First-principles data

Valence-band holes in ordered CdSe0.5S0.5 (P-4m2) was studied in HSE06 + SOC, where its absolute Seebeck coefficient S(T = 900 K) at doping level N = 1e+18 cm⁻³ equals 700 μV/K, its absolute Seebeck coefficient S(T = 900 K) at doping level N = 1e+19 cm⁻³ equals 502 μV/K, its absolute Seebeck coefficient S(T = 900 K) at doping level N = 1e+20 cm⁻³ equals 310 μV/K and its absolute Seebeck coefficient S(T = 900 K) at doping level N = 1e+21 cm⁻³ equals 150 μV/K.

Within r2SCAN+rVV10, CdC2H3PO3·H2O (Pmn2_1) is found to have an average on-site IFC (Cd) of 147 N/m, an average on-site IFC (H) of 242 N/m, an average on-site IFC (C) of 776 N/m, an average on-site IFC (P) of 925 N/m and an average on-site IFC (O) of 382 N/m.

Ta3O6N (Cm) was studied in r²SCAN, where its energy above hull (E_hull) equals 9 meV atom⁻¹, its cohesive energy of the solid equals 7.38 eV atom⁻¹, its mass density equals 7.89 g/cm3 and its DFT+SOC formation energy equals -2.803 eV atom⁻¹.

ZnScCrS4 (Imma) (at 600 K) was studied in r²SCAN, where its frequency at 50% cumulative lattice thermal conductivity for 100 nm grains equals 67 cm⁻¹ and its frequency at 90% cumulative lattice thermal conductivity for 100 nm grains equals 178 cm⁻¹.